DFT results

r2SCAN molecular dynamics gives one impact of a neutral 25 eV H atom on pristine copper (111) surface (incident along the normal, on a line that passes 0.71 Å from Cu at the top and 1.90 Å from Cu at the top, slab at 0 K) (remark: not checked against measurements; the slab is thin for this impact; one trajectory, not a mean; leaves out the loss to the electrons, which may be larger) an exit angle of the transmitted H (from the normal) of 4 degrees and a scattering angle of the transmitted H (from its incident direction) of 4 degrees.